Computed values

With r2SCAN and r2SCAN+rVV10, we obtain for ScAlTe3 (space group Ama2) a largest Pockels coefficient of 2.58 pm/V, a largest n3r of 66.8 pm/V and a largest n3r over the permittivity along the field of 4.80 pm/V.

Calculations on SrCuScSe₂S (space group Cmcm) with r2SCAN yield a rms displacement at 298 K (Sr, a) of 0.087 Å, a rms displacement at 298 K (Sr, b) of 0.101 Å, a rms displacement at 298 K (Sr, c) of 0.120 Å, a rms displacement at 298 K (Cu, a) of 0.115 Å, a rms displacement at 298 K (Cu, b) of 0.110 Å and a rms displacement at 298 K (Cu, c) of 0.106 Å.